Simulation summary

Calculations on YMn2SiN (Cmcm) with r2SCAN meta-GGA yield a heat of formation of -0.90 eV/atom.
With r2SCAN+rVV10, we obtain for monoclinic EuSb2F12 (C2) a heat of formation of -2.85 eV/atom.
Calculations on rhombohedral EuCuO2 (R-3m) with r2SCAN meta-GGA yield a heat of formation of -2.17 eV/atom.
Calculations on a statistically disordered mixed crystal of Al1.958Lu0.042O3 (R-3c) with r2SCAN meta-GGA yield a heat of formation of -3.30 eV/atom.
Calculations on rhombohedral ZnZrO3 (R-3c) with r2SCAN meta-GGA yield a heat of formation of -2.80 eV/atom.
Calculations on monoclinic TaON (C2/m) with r2SCAN meta-GGA yield a heat of formation of -2.14 eV/atom.
Calculations on a random alloy of In0.75Rh0.25N (P63mc) with r2SCAN meta-GGA yield a heat of formation of 0.23 eV/atom.
With r2SCAN+rVV10, we obtain for monoclinic Ta2PdTe7 (C2/m) a heat of formation of -0.38 eV/atom.
With r2SCAN+U, we obtain for weberite-type Ag2NiGaF7 a heat of formation of -2.15 eV/atom.
With r2SCAN meta-GGA, we obtain for Mo9O26 (P2/c) a heat of formation of -2.09 eV/atom. Experimentally, Mo9O26 (phase not stated) has a formation enthalpy of -6531 kJ/mol.
With r2SCAN+rVV10, we obtain for monoclinic CsCaBiO3 (P2_1/m) a heat of formation of -2.02 eV/atom.
With r2SCAN meta-GGA, we obtain for a statistically disordered mixed crystal of Lu0.7Bi1.3Sn2O7 (Fd-3m) (remark: The cell didn't keep the structure that is given, since the atoms of one kind of site moved 0.27 Å together, so its values are those of a distorted form) a heat of formation of -2.03 eV/atom.
With r2SCAN meta-GGA, we obtain for a statistically disordered mixed crystal of Ti5Si1.5Ga1.5 (P6_3/mcm) a heat of formation of -0.65 eV/atom.
With r2SCAN meta-GGA, we obtain for a statistically disordered mixed crystal of Ba1.8Ca0.2CuO3 (Immm) a heat of formation of -2.19 eV/atom.
Calculations on monoclinic BaSe2F10 (C2/c) with r2SCAN+rVV10 yield a heat of formation of -2.43 eV/atom.
With r2SCAN meta-GGA, we obtain for a statistically disordered mixed crystal of Mn0.25Hf0.75CoGe (Pnma) a heat of formation of -0.51 eV/atom.